an MFM capacitor at V = 0 (film: Pca21 Hf₀.₅Zr₀.₅O₂ (001), both electrodes: TiN (111) with N termination) (8 cation planes thick, ordered alloy, rock-salt TiN strained to fit the film, abrupt single-domain model, polarization counted from cubic fluorite, with 1 O added for each outermost cation at its top interface, polarized toward the top interface, at the interface that the polarization points away from) was studied in r2SCAN+rVV10 (remark: not checked against measurements; an electrode reconstructed), where its areal density of contacts from the film's Zr to the electrode's Ti equals 5.0 per nm², its shortest length of contacts from the film's Zr to the electrode's Ti equals 3.28 Å and its mean length of contacts from the film's Zr to the electrode's Ti equals 3.63 Å. The etch step (*C)2(*CH)CH + H2O(g) → (*C)2CH(OH) + *CH2 (H2O breaking the C-C dimer bond) on C(100)-(2×1):H diamond with one H per dimer C (1.01 nm² cell) was studied in r2SCAN+rVV10 (remark: not checked against measurements), where its adsorption energy before reaction (negative if bound) equals -0.15 eV and its reaction energy (from the separated reactants to the product) equals 1.60 eV. Within r2SCAN, one I atom captured by the Al monovacancy in OsAl (space group Pm3̄m) (I next to 8 Os and 6 Al) is found to have a shortest I-Os distance of 2.60 Å, a shortest I-Al distance of 3.10 Å and a distance of I from the nearest ideal Al site (a vacated one) of 0.00 Å. Within r2SCAN, a Si vacancy with added H near the interface of HfO2/SiO2 on Si(001) (3.0 Å into the Si from interface 1, the upper (001) face of Si against SiO2) (remark: one site in one model; shallow levels aren't counted) is found to have a stable charge with the Fermi level at the VBM of Si of 1 e and a stable charge with the Fermi level at the CBM of Si of -1 e. the attack of HF on Si(OH)₃-OAl(OH)₂(H₂O) (a cluster representing aluminum silicate) that breaks the Si–O bond in water (3 further explicit waters, etchant at 1 mol/L, associative path) was studied in ωB97M-V/SMD//B3LYP-D4 (remark: this method missed its lab check; includes the metal's uptake of water; the metal may hold too few waters; forms with a further bridge, which can be much lower, were left out), where its Gibbs energy of the first transition state relative to the separated reactants (Si-F forms, 25 °C) equals 22.2 kJ/mol and its Gibbs energy of the first intermediate relative to the separated reactants (adduct, 25 °C) equals 16.4 kJ/mol. Intact adsorbed SiH2I2 on bare W(110) (coverage 0.88 per nm²) was studied in r2SCAN on r2SCAN+rVV10 geometries (remark: at best metastable, as a reacted form is lower), where its work function with the adsorbate equals 4.56 eV. Within HSE06, WSe₂ (2H, freestanding monolayer, 2% biaxial tension) with P in place of one Se atom is found to have a most stable charge with Fermi level in mid gap of -1 e, a highest stable charge of 0.00 e and a lowest stable charge of -1 e. Within r2SCAN with semicore states, a Zn atom (bonded to 5 O at 2.01 to 2.38 Å) in amorphous Ga-Zn oxide (Ga:Zn = 5:1) (defect-free, quenched sample 6) (remark: such values missed their lab check; a learned potential made the glass) is found to have a quadrupole coupling C_Q of ⁶⁷Zn of 19.7 MHz. Within HSE06 ΔSCF, a Hf atom (bonded to 7 O at 2.03 to 2.35 Å; 2.8 Å from the defect's centre; 3.1 Å into the amorphous HfO2 from the interface) at an O vacancy with added H (charge +1; 1.7 Å into the amorphous HfO2 from the interface) in a stack of HfO₂/Si(001) (remark: atoms' shifts narrowly missed their lab check; one small model of the interface; atoms move off their sites; the passivant doesn't stay bonded at the defect; the frozen core made Hf's shifts 21% too large in test molecules) is found to have a core-level Hf 4f binding-energy shift (relative to the mean line inside the amorphous HfO2 without the defect) of 0.31 eV. Cl-adsorbed Au(111) (θ = 10.3 Cl/nm², initially adsorbate-free surface) (0.87 nm² cell) was studied in r2SCAN+rVV10 (remark: a rebuilt layer, which a real surface needn't reach), where its mean Bader charge before the modification (surface Au bonded to 1 Cl of the added atoms) equals -0.03 e, its mean Bader charge after the modification (surface Au bonded to 1 Cl of the added atoms) equals 0.17 e, its mean length of the intact back bonds to Au before the modification (surface Au bonded to 1 Cl of the added atoms) equals 2.907 Å and its mean length of the intact back bonds to Au after the modification (surface Au bonded to 1 Cl of the added atoms) equals 2.881 Å. Within HSE06, Al on Ga's site with added F near the interface of amorphous HfO2 on amorphous InGaZnO4 (1.0 Å into the amorphous InGaZnO4 from interface 1) (remark: one site in one model; the passivant doesn't stay bonded at the defect; includes a wider rearrangement of the stack; not checked against measurements) is found to have a binding energy (positive if bound) relative to a free F atom (charge 0 before and after) of 2.04 eV, a binding energy (positive if bound) relative to a free F atom (Fermi level at the VBM of amorphous InGaZnO4) of 4.46 eV and a binding energy (positive if bound) relative to a free F atom (Fermi level at mid-gap of amorphous InGaZnO4) of 3.14 eV. The band of the scissor of NH2 bonded to Hf and Si (2 modes per cell) at the reacting site after the step N-H* + N-Hf(NH2)3* → (N)2Hf(NH2)2* + NH3 (earlier: HfCl4 binds at N-H and loses Cl as HCl, then NH3 replaces the grafted group's Cl with NH2, releasing HCl (three times)) on (0001) face of beta-Si₃N₄ carrying 6.0 NH₂ sites and 6.0 NH sites per nm² (1.5 nm² cell) was studied in rev-vdW-DF2 (remark: not checked against measurements; the product may have lower forms), where its infrared intensity (per cell, field normal to the surface) equals 6.4 km/mol. Within RPBE//rev-vdW-DF2, the dissociation of adsorbed CH₃OH into adsorbed CH₃O and H on Ru(0001) with 1.3 preadsorbed Cp ligands per nm² (1.59 nm² cell) (remark: the clean surface's cell may differ in width) is found to have an energy of the transition state less that on the clean surface, both relative to the gas of -0.01 eV. Within PBEsol on HSE06 geometries, Sc_Ga–Mn_Ga in gallium nitride (charge 0, spin 2, about Cs symmetry, nucleus: Ga with 4 N at 1.94 to 1.95 Å, 3.28 Å from the atom with the most spin, mean of 2 alike) (remark: the isotropic part lacks core polarization) is found to have an isotropic ⁶⁹Ga hyperfine coupling a of 16.9 MHz and an axial ⁶⁹Ga hyperfine coupling b (A∥ = a + 2b) of 0.81 MHz. An O atom (bonded to C and Si; O-C 1.47 Å, O-Si 1.66 Å) of intact adsorbed Si(OEt)4 on bare Al(111) (coverage 0.91 per nm²) was studied in r2SCAN on r2SCAN+rVV10 geometries, where its Bader charge of O (ground state) equals -1.44 e. Within RPBE//rev-vdW-DF2, the reaction CO2* → CO* + O* on Si-terminated tetragonal MoSi2(112) precovered with 9.7 CO per nm² (1.24 nm² cell) (remark: the layer has a lower arrangement that the search missed; the surface itself rearranges; the layer rearranges into a higher form than its reference, and a lower one may exist; may include a further rebuilding of the surface) is found to have an energy of the transition state relative to the gas-phase reactant of 1.77 eV and an energy of the transition state less that on the clean surface, both relative to the gas of 1.27 eV. Within HSE06 on r2SCAN geometries, an O atom (bonded to 2 Ga and 1 Zn; 2.75 Å from the defect) at interstitial H (charge -1; as H on metal; nearest metals In at 1.7 Å, Ga at 2.6 Å, In at 2.7 Å, Ga at 2.8 Å and Zn at 2.8 Å) in amorphous In-Ga-Zn oxide (In:Ga:Zn = 1:4:1) (remark: such values missed their lab check; a learned potential made the glass; usually not the lowest form at this charge) is found to have a quadrupole coupling C_Q of ¹⁷O of 5.64 MHz. The Ag_Mg defect in magnesium oxide (charge 0, spin 1/2, about D4h symmetry, nucleus: Mg with 6 O at 1.99 to 2.12 Å, 4.25 Å from the atom with the most spin, mean of 4 alike) was studied in r2SCAN on HSE06 geometries, where its quadrupole coupling eQVzz/h of ²⁵Mg equals -5.87 MHz and its net spin on the atom (in its Voronoi cell) equals 0.002 electrons. An O atom (neighbours Zn at 1.90 Å (which has 3 O), In at 2.11 Å (5 O), In at 2.14 Å (6 O), In at 2.46 Å (6 O); 2.28 Å from the defect) at an O vacancy (charge +2; the missing O was bonded to 2 In and 1 Zn; nearest metals In at 2.3 Å, Zn at 2.4 Å, In at 2.6 Å, Zn at 2.9 Å and In at 3.1 Å) in amorphous In-Ga-Zn oxide (In:Ga:Zn = 4:1:1) (1 eV broadening, energy scale calibrated to ZnO's measured peak) was studied in r2SCAN with half a core hole (remark: such values missed their lab check; a learned potential made the glass), where its onset of the O K-edge absorption (where the cross-section reaches 0.25 Mb) equals 531.35 eV, its centroid of the O K-edge absorption (over 528 to 548 eV) equals 538.58 eV, its peak energy of the O K-edge absorption (1st of 2 peaks) equals 533.4 eV and its peak energy of the O K-edge absorption (2nd of 2 peaks) equals 538.0 eV. Within PBEsol, a rutile (101) TiO₂/SiO₂ SL (3 and 1 cation planes in turn, stress-free, space group P21/c, the ideal rutile cell's axes, single domain at 0 K and fixed strain) (remark: the same calculation in r2SCAN+rVV10 missed its lab check; undoped rutile TiO2 comes out much too soft) is found to have a lowest principal static permittivity of 98.6, a middle principal static permittivity of 126 and a highest principal static permittivity of 149. Within r2SCAN, an O atom (bonded to 1 In and 2 Ga; 2.64 Å from the defect) at interstitial H (charge -1; as H on metal; nearest metals Ga at 1.6 Å, In at 1.9 Å, Ga at 2.9 Å, In at 3.3 Å and Ga at 3.4 Å) in amorphous In-Ga-Zn-O (In:Ga:Zn = 2:3:1) (remark: such values missed their lab check; a learned potential made the glass; usually not the lowest form at this charge; includes a lasting rearrangement of the glass; the sign means little, as η is near 1) is found to have a quadrupole coupling C_Q of ¹⁷O of -6.49 MHz and a field-gradient asymmetry η of 0.95. Within RPBE on rescaled r2SCAN geometries, the C-F pair, with C interstitial and F substituting off-center for Rh, in rhodium (space group Fm3̄m) (108-site supercell) (remark: not checked against measurements; may include binding to the vacancy beside F) is found to have a binding energy (of the most stable configuration found, positive if they attract) of 0.357 eV. single Re atom on free-standing monolayer 1H-MoTe₂ with a single Mo vacancy was studied in RPBE on r2SCAN+rVV10 geometries (remark: not checked against measurements; a trap on the path costs more to leave; leaving the opening costs more), where its barrier to pass through the sheet from where it lands equals 0.42 eV. Within ωB97X-D3(BJ), the TS of the protolysis Ta(OH)₂I₃(g) + H₂O(g) → Ta(OH)₃I₂(g) + HI(g) (singlet path, step 2 of 2) is found to have a H-I distance (bond that the reaction forms) of 1.82 Å and a H-I Mayer bond order (bond that the reaction forms) of 0.68.